Computed values

Calculations on a (110) superlattice of rutile TiO2 and GeO2 (3 and 1 cation planes in turn, stress-free, space group Pmmm, the ideal rutile cell's axes a ≤ b, single domain at 0 K and fixed strain) with r2SCAN+rVV10 with PBEsol's Born charges and ε∞ (remark: this method missed its lab check; undoped rutile TiO2 comes out much too soft) yield a lowest principal static permittivity of 49.4, a middle principal static permittivity of 98.6 and a highest principal static permittivity of 215.
Calculations on TiO2 in the rutile structure ((110) film at +3% biaxial strain, space group Ima2, the ideal rutile cell's axes a ≤ b, single domain at 0 K and fixed strain) with DFT (LDA) (remark: the same calculation in r2SCAN+rVV10 missed its lab check; the cell is polar, so this may be a frozen ferroelectric's response; undoped rutile TiO2 comes out much too soft) yield a lowest principal static permittivity of 88.0, a middle principal static permittivity of 153 and a highest principal static permittivity of 342.
With DFT (LDA), we obtain for perovskite LaScO3 ((001) film at 0% biaxial strain, space group Pnma, pseudocubic axes a ≤ b, single domain at 0 K and fixed strain) (remark: not checked against measurements) a lowest principal static permittivity of 28.0, a middle principal static permittivity of 30.6 and a highest principal static permittivity of 31.2.
Calculations on perovskite CaTiO3 with 2 Ca replaced by La and 2 Ti by Al in a supercell of 8 formula units (single SQS realization, relaxed to zero stress then held at constant strain, P1 symmetry, a ≤ b ≤ c in the pseudocubic frame, monodomain state at 0 K) with DFT (LDA) (remark: the same calculation in r2SCAN+rVV10 missed its lab check; the perovskite cell's tilts and polarity may come from its cation order; the cell is polar, so this may be a frozen ferroelectric's response; r2SCAN+rVV10 overestimates undoped CaTiO3's permittivity) yield a lowest principal static permittivity of 66.2, a middle principal static permittivity of 72.4 and a highest principal static permittivity of 87.7.
Calculations on perovskite-structured SrHfO3 with 1 vacancy on the Sr sublattice and 1 on the O sublattice per 8 f.u. (minimum-energy configuration among those sampled, fully optimized, Pm symmetry, a ≤ b ≤ c in pseudocubic notation, monodomain, clamped-cell response at 0 K) with DFT (LDA) (remark: the same calculation in r2SCAN+rVV10 missed its lab check) yield a lowest principal static permittivity of 21.0, a middle principal static permittivity of 24.5 and a highest principal static permittivity of 26.1.
Calculations on rutile TiO2 with 1 Ti replaced by Ba and 2 interstitial hydrogen in a supercell of 8 formula units (T = 0 K, single domain, strain fixed at the zero-stress geometry, most favorable configuration found, SG Cm, ideal rutile cell axes, a ≤ b) with DFT (LDA) (remark: the same calculation in r2SCAN+rVV10 missed its lab check; the rutile cell is partly reconstructed; undoped rutile TiO2 comes out much too soft) yield a lowest principal static permittivity of 14.0, a middle principal static permittivity of 31.0 and a highest principal static permittivity of 50.2.
With DFT (LDA), we obtain for a rutile TiO2 supercell (8 formula units) with 2 Y substituting for Ti and 2 Cl for O (lowest arrangement found, stress-free, space group Imma, the ideal rutile cell's axes a ≤ b, single domain at 0 K and fixed strain) (remark: the same calculation in r2SCAN+rVV10 missed its lab check; undoped rutile TiO2 comes out much too soft) a lowest principal static permittivity of 26.2, a middle principal static permittivity of 36.6 and a highest principal static permittivity of 83.5.
Calculations on SrTiO3 crystallized in a perovskite lattice ((110) film at +2% biaxial strain, space group Cc, pseudocubic axes a ≤ b, single domain at 0 K and fixed strain) with DFT (LDA) (remark: the same calculation in r2SCAN+rVV10 missed its lab check; a very soft mode makes the permittivity uncertain normal to the film; the cell is polar, so this may be a frozen ferroelectric's response; its symmetry isn't settled; omits the quantum motion that keeps real SrTiO3 non-polar) yield a lowest principal static permittivity of 103, a lower bound on the middle principal static permittivity of 170 and a highest principal static permittivity of 290.